DFT results

formula & space group & functional & result \\
\hline
NpGa3 & Pm-3m & r²SCAN & absorption cross section per particle volume (C$_{abs}$/V) for a small sphere immersed in water, 400 to 700 nm 12 μm²/μm³; absorption cross section per particle volume (C$_{abs}$/V) for a small sphere immersed in water, 700 to 1350 nm 3.9 μm²/μm³ \\
hexagonal Al3 La2 Ru1 & P6$_3$/mmc & r²SCAN & elastic tensor component C$_{11}$ 125 GPa; elastic tensor component C$_{12}$ 41.4 GPa; elastic tensor component C$_{13}$ 66.4 GPa; elastic tensor component C$_{33}$ 171 GPa; elastic tensor component C$_{44}$ 60.0 GPa \\